Simulation summary

When heavily Pb-doped In2O3 (Ia-3) with 1.56% substitution on the In sublattice (4.8×10²⁰ cm⁻³) (uncharged dopants in a regular array, each next to 6 oxygen atoms, r2SCAN lattice as before doping, point symmetry 2 at the dopant, SOC ignored) is calculated with LAK on r²SCAN geometries (remark: not checked against measurements; another form is close in energy, and other methods may prefer it), the unfolded spectral weight at the Fermi level is 56 %, the relative Pb weight in the band's Fermi-surface states is 19 % and the projection of the pristine host band onto the atom the dopant replaces, at the Fermi surface is 0.9 %.

We ran LAK on r²SCAN geometries on Br-substituted InGaZnO4 (R3m, 6.25% of the O sublattice, 3.1×10²¹ cm⁻³) (separate Ga and Zn layers, neutral dopants (periodic supercell), site neighbored by 1 Ga and 3 Zn, pristine r2SCAN lattice, site symmetry 3m, spin-orbit coupling excluded) (remark: not checked against measurements; the structure may be peculiar to so small a cell) and found that its unfolded spectral weight at the Fermi level is 64 %, its relative Br weight in the band's Fermi-surface states is 1.0 % and its projection of the pristine host band onto the atom the dopant replaces, at the Fermi surface is 2.6 %.

We ran DFT-r2SCAN on bulk InSb (F-43m) in which 6.25% of the indium sites are occupied by tin (impurity density 9.0×10²⁰ cm⁻³) (ordered doping with neutral centers, lattice parameters constrained to undoped r2SCAN+rVV10 values, excluding spin-orbit coupling) (remark: not checked against measurements) and found that its unfolded spectral weight at the Fermi level is 68 %, its relative Sn weight in the band's Fermi-surface states is 11 % and its projection of the pristine host band onto the atom the dopant replaces, at the Fermi surface is 3.4 %.

We ran DFT-r2SCAN on heavily calcium-doped GaAs (F-43m, 1.4×10²¹ dopant atoms/cm³ on 6.25% of the gallium sites) (neutral dopants arranged periodically, fixed undoped r2SCAN cell, without spin-orbit interaction) (remark: not checked against measurements) and found that its unfolded spectral weight at the Fermi level is 59 %, its relative Ca weight in the band's Fermi-surface states is 5.5 % and its projection of the pristine host band onto the atom the dopant replaces, at the Fermi surface is 1.8 %.